DFT results

Task: estimate the RPBE//rev-vdW-DF2 result for the surface step Ni(CH2CHCH2)2* + H* ⟶ Ni(CH2CHCH2)* + CH3CHCH2* on NiAl(100) terminated by Al (remark: this method puts whole depositions too far uphill).
Answer: reaction energy with each species adsorbed separately -1.13 eV